gaseous In(allyl)Cl2 / PBE0-D3(BJ) / shortest In-C distance (centre to ligand): 2.157 Å / longest In-C distance (centre to ligand): 3.854 Å / In-Cl distance (centre to ligand): 2.325 Å / intrinsic atomic orbital charge on the central In: 0.99 e / Bader charge on the central In: 1.45 e
gaseous InMe2Et / PBE0-D3(BJ) / shortest In-C distance (centre to ligand): 2.166 Å / longest In-C distance (centre to ligand): 2.176 Å / intrinsic atomic orbital charge on the central In: 0.99 e / Bader charge on the central In: 1.22 e
gaseous In(allyl)2, name: bis(allyl)indium / ωB97X-D3(BJ) / shortest In-C distance (center to ligand): 2.232 Å / longest In-C distance (center to ligand): 3.644 Å / allyl-In-allyl angle: 94 degrees
gaseous In(EtCp)Me2, name: (ethylcyclopentadienyl)dimethylindium / ωB97X-D3(BJ) / shortest In-C distance (center to ligand): 2.126 Å / longest In-C distance (center to ligand): 3.262 Å / C-In-C angle: 132 degrees / smallest C-In-EtCp angle: 96 degrees / largest C-In-EtCp angle: 133 degrees